## monoclinic Ba(IO₃)₂ [C2/c, No. 15]
r2SCAN results
high-frequency dielectric constant ε_∞ (r2SCAN): 3.41

## orthorhombic Tl₂SmCl₅ [Pnma, No. 62]
r²SCAN+rVV10 results
density ρ: 5.57 g/cc
signed distance to the hull of all other phases (positive above): -37 meV per atom

## rhombohedral Sn₅Sb₂ [R-3m, No. 166]
r2SCAN results
current spin polarization (I_maj − I_min)/(I_maj + I_min): 0.00 %
minimum plasma frequency over all directions: 6.28 eV
intraband plasma frequency maximised over crystal directions: 9.77 eV
ρ_0λ: 8.8 10⁻¹⁶ Ω m²
ρλ along the best axis: 7.2 10⁻¹⁶ Ω m²
worst-axis ρλ product: 16.1 10⁻¹⁶ Ω m²

## tetragonal CaCu₂O₂ [P4₁2₁2, No. 92]
r²SCAN+U results
volume: 13.7 Å^3/atom

## rhombohedral LiMn₂Te₃ [R3m, No. 160]
r2SCAN results
formation enthalpy: -0.64 eV/atom

## tetragonal FeNb₂O₆ [P4₂/mnm, No. 136]
a learned potential, harmonic, on a structure that the potential relaxed and DFT didn't results
minimum optical mode frequency at Γ from a machine-learning force field (MLFF, imaginary modes negative): -114 1/cm
ω_max(Γ) (MLIP, no LO-TO splitting): 873 1/cm
lowest cell-doubling zone-boundary phonon frequency (MLIP, imaginary modes shown as negative): -117 1/cm
imaginary soft-mode frequency from an ML potential (most negative value, 0 if none): -117 1/cm
highest phonon frequency from a machine-learned interatomic potential: 874 1/cm

## Ni2Al3Si [R3m], spin-orbit: if heavy
anisotropic Eliashberg theory in r²SCAN results
anisotropic Migdal–Eliashberg critical temperature T_c (r²SCAN, SOC-corrected where applicable): 0.2 K

## tetragonal Ba₂Sr₂P₂O [I4/mmm, No. 139]
r²SCAN+rVV10 results
a-axis lattice thermal conductivity at 300 K (r2SCAN, phonon BTE): 2.09 W/(m·K)
component of the lattice thermal conductivity tensor along b at 300 K (DFT-r2SCAN, BTE): 2.09 W/(m·K)
c-axis phonon thermal conductivity κ_ph at T = 300 K (Boltzmann transport equation, r²SCAN meta-GGA): 1.84 W/(m·K)
phonon MFP at 50% of cumulative κ_L at 300 K from the Boltzmann transport equation with r2SCAN: 17.7 nm
isotopically pure average lattice thermal conductivity at 300 K (r2SCAN, BTE): 2.01 W/(m·K)
4-phonon to total scattering rate ratio for heat-carrying modes (phonon BTE, r2SCAN, 300 K): 20.3 %

## orthorhombic SbOCl₂ [Fddd, No. 70]
HSE06+D3 results
computed direct gap E_g^dir: 2.33 eV
computed E_g^SOC: 2.15 eV
density ρ: 3.90 g/cc
signed distance to the hull of all other phases (positive above): 199 meV per atom

## Ca2HgSb2 [Cmc21]
r²SCAN+rVV10 results
volume: 29.0 Å^3/atom

## orthorhombic V₂H [C222, No. 21]
r2SCAN results
electrical resistivity at 300 K: 17.8 μΩ-cm

## trigonal Ba₂HgF₆(10-10) slab [P-3m1, No. 164]
r2SCAN results
remark: perhaps lowered by a distortion
specific surface energy: 0.40 J/m²

## La4Al3I6 [P-31m]
r2SCAN results
volume: 39.1 Å^3/atom

## orthorhombic Ca₆FeN₅(112) slab [Pbcm, No. 57]
r2SCAN results
specific surface energy: 0.84 J/m²

## Nb6PtAl [Pm-3]
r2SCAN results
volume: 17.3 Å^3/atom

## orthorhombic Sr₆Bi₃O [Cmc2₁, No. 36]
r²SCAN, intrinsic part, bands filled at 300 K results
SHC for spin along the spin-current direction (r2SCAN): 35 ħ/e S/cm
spin Hall conductivity (r2SCAN): -4 ħ/e S/cm

## hexagonal HfTi₂B₆ [P6/mmm, No. 191]
r2SCAN results
volume: 9.0 Å^3/atom

## GdFeCoNi3 [Amm2], (113) surface
r2SCAN results
specific surface energy: 1.95 J/m²

## tetragonal SiAs₄S₈ [I-4, No. 82], carriers: holes
full matrix elements in PBEsol, on HSE06's bands results
full-matrix-element hole mobility: 2 cm² V⁻¹ s⁻¹

## hexagonal AcHgIn [P6₃mc, No. 186]
r²SCAN+rVV10 results
computed E_gap: 0.00 eV

## Ta3Si2N6 [P63/mmc]
r2SCAN results
formation enthalpy: -1.24 eV/atom

## rhombohedral Ba₁₃La₂Ti₁₆O₄₈(01-12) slab [R3m, No. 160]
r2SCAN results
remark: may be polar
specific surface energy: 1.01 J/m²

## monoclinic PbSn₂GeTe₄ [Pm, No. 6]
phonons at Γ and the response to a field (r²SCAN+rVV10) results
ε_s (AMSET input): 39.5
effective polar optical phonon energy: 13 meV

## tetragonal TlAgZn₂O₄ [I-42m, No. 121]
r2SCAN results
volume: 14.2 Å^3/atom